Calculated properties

Q: What does r2SCAN meta-GGA give for FeV5 (P4/mmm) (in the Ta5Fe lattice) (remark: doubtful)?
A: The mean distance to the nearest neighbour is 2.790 Å and the mean distance from the V site to its first shell of neighbours is 2.963 Å.

Q: What does rVV10 give for SbSe2S3F (P1) (on the lattice of AsSe2S3F)?
A: The mean distance to the nearest neighbour is 2.163 Å and the mean distance from the Sb site to its first shell of neighbours is 2.076 Å.

Task: estimate the r2SCAN meta-GGA result for Mg2SO (Cmmm) (+1.8% shear strain between [010] and [100]).
Answer: mean distance to the nearest neighbour 2.093 Å, shortest distance from O to its first shell of neighbours 1.988 Å and longest distance from O to its first shell of neighbours 2.036 Å

Q: What does r2SCAN meta-GGA give for CuPdSc2 (P4/mmm) (in the Sc2PdAg lattice)?
A: The mean distance to the nearest neighbour is 2.900 Å and the mean distance from the Cu site to its 8 nearest neighbours is 2.893 Å.

Task: estimate the r2SCAN meta-GGA result for NbV5C2N4 (Amm2) (in the Ta5NbC2N4 lattice).
Answer: mean distance to the nearest neighbour 2.054 Å and mean distance from the V site to its first shell of neighbours 2.164 Å

Task: estimate the r2SCAN meta-GGA result for VTi2Si2 (P4/mbm) ([110] axis strained by +1%, remaining dimensions unchanged).
Answer: mean distance to the nearest neighbour 2.461 Å, shortest distance from Ti to its first shell of neighbours 2.508 Å and longest distance from Ti to its first shell of neighbours 2.633 Å

Task: estimate the r2SCAN meta-GGA result for AlGa4N2As3 (R3m) (in the Ga4AlN2P3 lattice).
Answer: mean distance to the nearest neighbour 2.098 Å and mean distance from the As site to its 4 nearest neighbours 2.315 Å

Q: What does r2SCAN meta-GGA give for ZnBe3S2Se2 (R3m) (-4.5% biaxial strain parallel to (0001), zero out-of-plane strain)?
A: The mean distance to the nearest neighbour is 2.130 Å, the shortest distance from Be to its first shell of neighbours is 2.064 Å and the longest distance from Be to its first shell of neighbours is 2.180 Å.

Task: estimate the DFT (PBEsol) result for Pd2ZrHf (Pmmm) (in the HfZrAu2 lattice).
Answer: mean distance to the nearest neighbour 2.937 Å and mean distance from the Pd site to its 12 nearest neighbours 2.988 Å

Task: estimate the r²SCAN+D3(BJ) result for Mo3WSe4Te4 (P3m1) (under +1.12% shear between [1-100] and [11-20]).
Answer: mean distance to the nearest neighbour 2.620 Å, shortest distance from Se to its first shell of neighbours 2.545 Å and longest distance from Se to its first shell of neighbours 2.559 Å

Task: estimate the r2SCAN meta-GGA result for Bi2Mg2Ca (P-3m1) (+1.5% biaxial strain parallel to (0001), zero out-of-plane strain).
Answer: mean distance to the nearest neighbour 3.031 Å, shortest distance from Bi to its first shell of neighbours 2.950 Å and longest distance from Bi to its first shell of neighbours 3.354 Å

Q: What does r2SCAN meta-GGA give for Sn2Zn2As3Sb (C2) (-2.4% biaxial strain parallel to (001), zero out-of-plane strain)?
A: The mean distance to the nearest neighbour is 2.485 Å, the shortest distance from Zn to its first shell of neighbours is 2.426 Å and the longest distance from Zn to its first shell of neighbours is 2.576 Å.

Task: estimate the r2SCAN meta-GGA result for Ta2Ca2O7 (P-1) (in the Ca2V2O7 lattice).
Answer: mean distance to the nearest neighbour 1.905 Å and mean distance from the Ta site to its first shell of neighbours 1.876 Å

Task: estimate the r2SCAN meta-GGA result for In3Hg3As2PSe3 (Cm) (+4.5% biaxial strain parallel to (010), zero out-of-plane strain).
Answer: mean distance to the nearest neighbour 2.644 Å, shortest distance from P to its first shell of neighbours 2.552 Å and longest distance from P to its first shell of neighbours 2.661 Å

Task: estimate the r2SCAN meta-GGA result for InAl3P4 (P3m1) (+4.5% shear strain between [0001] and [1-100]).
Answer: mean distance to the nearest neighbour 2.390 Å, shortest distance from In to its first shell of neighbours 2.481 Å and longest distance from In to its first shell of neighbours 2.556 Å

Q: What does r²SCAN+rVV10 give for PtSn2S3Se3 (Cm) (+2% biaxial strain parallel to (001), zero out-of-plane strain)?
A: The mean distance to the nearest neighbour is 2.541 Å, the shortest distance from Sn to its first shell of neighbours is 2.596 Å and the longest distance from Sn to its first shell of neighbours is 2.711 Å.